r2SCAN+rVV10 predicts that the reaction O-H* + SiMe3Cl → O-SiMe2Cl* + CH4 (first ligand exchange) on α-cristobalite SiO2(101) with 4.9 single Si-OH groups per nm² (1.63 nm² supercell) (remark: other bonds change too) has a length of the new Si-O bond in the product of 1.62 Å.